Crystal & Symmetry & Case & Functional & Remark & Computed largest eigenvalue gap in the neighborhood of the Fermi level [eV] & Computed HOMO-LUMO energy gap ΔEHL [eV] \\
\hline
CdPb2S5Sn2 & No. 12 & neutral tin antisite on the lead site, simulation box of 30 atoms & TM & doubtful: the cells may differ in a second way, such as a distortion that only some of them made, so their differences needn't come from the stated change & 0.324 & 0.324 \\